Simulation summary

At the r2SCAN level, a Zn atom (neighbours O at 1.89, 1.94, 2.11 and 2.13 Å; nearest metal Ga at 2.73 Å; 3.78 Å from the defect) at an O vacancy (charge +2; the missing O was bonded to 2 Ga and 1 Zn; nearest metals Ga at 1.9 Å, Zn at 1.9 Å, Ga at 2.0 Å, Zn at 3.2 Å and Zn at 3.3 Å) in a-InGaZnO₄ (cooling rate 3 K/ps) (remark: not checked against measurements; a learned potential made the glass; without the cell's charged background, about 0.2 eV higher per unit of positive charge; with the core hole its sign may differ) shows a Zn 1s BE shift (initial state only) vs. mean Zn BE of the defect-free film of 0.74 eV and an initial-state chemical shift of the Zn 1s XPS binding energy from the same atom's defect-free value of 0.49 eV.